| compound | symmetry | case | functional | density of states within about 0.4 eV of the Fermi energy [states/eV per atom] |
|---|---|---|---|---|
| trigonal CoNi2Ga6 | P-3m1 | neutral vacant Ni site, 36-atom cell | DFT-PBEsol | 0.509 |